Calculated properties

Compound & Symmetry & Case & Method & Result \\
\hline
SiSe & Fm-3m & - & vdW-DF & heat of formation 0.07 eV per atom \\
NiCuAl & Imma & at 3 GPa & HSEsol & cell volume per atom 11.9 Å3/atom \\
Pd$_5$Ni & C2/m & - & EAM (force field) & incompressibility 190 GPa \\
Pb5Se5Te & C2/m & - & GFN1-xTB (tight binding) & isotropic shear modulus μ (Hill approximation) 30.01 GPa; VRH Young's modulus 77.94 GPa; isotropic Poisson ratio (VRH) 0.299; longitudinal wave velocity of the polycrystalline aggregate 3.501 km/s; transverse elastic wave velocity in the polycrystal 1.876 km/s; Θ$_D$ (elastic) 206.4 K \\
TiPt$_3$Al$_5$ & Imm2 & +3% uniaxial strain along [100] & r²SCAN & cell volume per atom 17.6 Å3/atom \\
eta2-AlCu & - & +0.75% biaxial strain in the (001) plane & TPSS & average DOS within approximately ±0.2 eV of the Fermi level 0.210 states/eV per atom \\
BaCe$_4$Y$_4$ & I4/mmm & - & PBEsol & theoretical density 6.452 g/cm^3; average nearest-neighbor distance 3.290 angstrom; a-axis lattice constant 10.49 angstrom; c-axis lattice parameter 4.926 angstrom; mean distance d$_{avg}$ of the 12 nearest atoms from the Ce site 3.442 angstrom \\
Ni7Co & R-3m & on the lattice of Fe7Co & BEEF-vdW & average DOS within approximately ±0.2 eV of the Fermi level 1.506 states/eV per atom; near-E$_F$ spin polarization -75.91 %; largest single-site spin moment (m$_{max}$) 1.946 Bohr magnetons \\